Calculated properties

With PBEsol, we obtain for monoclinic ordered AgInSe0.5S1.5 (C2) a θ_D^el of 200.3 K.
With r²SCAN, we obtain for orthorhombic RuBi2 (Pnnm) (on the lattice of RuSb2) a θ_D^el of 290.3 K.
Calculations on fcc titanium with CHGNet 0.3.0 (machine-learned potential) yield a θ_D^el of 151.1 K. As measured, Ti (phase not stated) has a Debye temperature of 420 K (calorimetric, from low-temperature heat capacity).
Calculations on tetragonal BaCuIrAs2 (I-4m2) with SevenNet-l3i5 (machine-learned potential) yield a θ_D^el of 190.5 K.
Calculations on tetragonal AuIn (P4/mmm) (started as P4/mmm) with PBE yield a θ_D^el of 94.97 K.
With PBE, we obtain for Co (Fm-3m) a θ_D^el of 501.9 K. In the lab, it shows a Debye temperature of 410 K (cubic).
With PBEsol, we obtain for HfWC2 (P4/mmm) (on the lattice of HfTaC2) a θ_D^el of 539.6 K.
Calculations on monoclinic In2Ga3AlP6 (Cm) with PET-OMat-S (machine-learned potential) yield a θ_D^el of 373.1 K.
With revPBE, we obtain for tetragonal ordered Ti0.5Zr0.5C (P4/mmm) (on the lattice of TiTaC2) a θ_D^el of 848.3 K.
With PBE, we obtain for orthorhombic ordered Ge0.5Si0.5O2 (Cmmm) a θ_D^el of 880.8 K.
Calculations on Sc3GaN4 (Pmmm) with PBEsol yield a θ_D^el of 793.5 K.
With r²SCAN, we obtain for trigonal ordered In0.75Sc0.25N (P3m1) a θ_D^el of 402.3 K.
With r²SCAN, we obtain for tetragonal ordered Hf0.5Ti0.5N (P4/mmm) (on the lattice of HfZrN2) a θ_D^el of 565.4 K.
With GFN1-xTB (tight binding), we obtain for orthorhombic In3PAs2 (Imm2) a θ_D^el of 196.7 K.
Calculations on 2H-Si0.5Ge0.5 with PBEsol yield a θ_D^el of 449.4 K.
With PET-OMat-S+D3(BJ) (machine-learned potential), we obtain for hexagonal aluminum nitride (P63/mmc) a θ_D^el of 1107 K. As measured, AlN (hexagonal, P63mc) has a Debye temperature of 950 K (from elastic constants, from polycrystalline elastic constants).